First-principles data

[r²SCAN] Pt₆Ni₅Mo [#71]: magnetic moment = 0.16 μB/atom
[r²SCAN] VFe2Co [F-43m]: magnetic moment = 1.44 μB/atom
[r²SCAN] RhFeNb₆ [#139]: magnetic moment = 0.00 μB/atom
[r²SCAN] Y₃La [#65]: magnetic moment = 0.00 μB/atom
[r²SCAN] PdRh₂Fe [#123]: magnetic moment = 0.00 μB/atom
[r²SCAN] TaCo2Cu [P4/mmm]: magnetic moment = 0.00 μB/atom
[r2SCAN+U] NpTlNa₂Br₆ [#146]: magnetic moment = 0.40 μB/atom
[r2SCAN+U+rVV10] MnCuNa₂I₆ [#146]: magnetic moment = 0.40 μB/atom